Q: What does r2SCAN+rVV10 shifted to the HSE06 gap give for C$_{11}$H$_{15}$NO$_2$ (space group P2$_1$)?
A: The index of refraction for b-polarized light (589 nm) is 1.67, the index of refraction at 39° to the a-axis for a wavelength of 589 nm is 1.72 and the index of refraction at 589 nm for light polarized 30° from the c-axis is 1.87.

Q: What does r²SCAN give for Ti$_2$Nb$_8$Mo intermetallic (space group C2/m)?
A: The free-carrier plasma frequency is 4.53 eV, the Fermi-surface rms average of v$_F$ is 3.35 ×10⁵ m/s, the product of resistivity and mean free path is 9.04 ×10⁻¹⁶ Ω m², the minimum plasma frequency is 4.36 eV, the maximum plasma frequency is 4.71 eV and the resistivity–mean free path product along the best axis is 8.78 ×10⁻¹⁶ Ω m².

Q: What does r2SCAN+rVV10 give for cesium indium chloride (CsIn$_2$Cl$_3$) (space group Pmc2$_1$)?
A: The effective electron mass in the c direction is 0.68 m_e, the electron m* (∥ a) is 0.71 m_e and the electron effective mass along b is 2.1 m_e.

Q: What does r2SCAN+rVV10 give for C10H14CuO4 (space group P21/c)?
A: The average electron effective mass is 47.00 m_e.

Q: What does r²SCAN give for Y$_2$Ir$_2$Al intermetallic (space group Immm)?
A: The mean atoms-in-molecules (AIM) charge on Y is 1.69 e, the mean atoms-in-molecules (AIM) charge on Ir is -2.49 e and the mean atoms-in-molecules (AIM) charge on Al is 1.60 e.

Task: estimate the r²SCAN result for YMgAu2Ga2 (space group P-3m1).
Answer: reflectance at 450 nm 45 %, reflectance at 550 nm 38 %, reflectance at 633 nm 51 % and reflectance at 650 nm 55 %

Q: What does HSE give for Te3Se (space group Cmmm)?
A: The calculated E$_g$ is 0.00 eV.

Task: estimate the r²SCAN result for BiCmV2O8 (space group I-4m2).
Answer: calculated E$_g$ 2.74 eV